First-principles data

* methylated amorphous SiO2 (a model of SiOCH), with 2.8 Si-CH3 and 1.4 OH per nm², carrying the product of O-H* + RuCp2 → O-Ru(C5H5)* + CpH, H2 adsorbed, 1.45 nm² cell, gas at 10 Pa: transition-state theory on rev-vdW-DF2//r²SCAN+rVV10 (remark: not checked against measurements; one patch of a glass that a learned potential made; the slab may have a lower form) log₁₀ of the equilibrium fractional surface coverage of the undissociated molecule at 250 °C, reactions excluded -7.3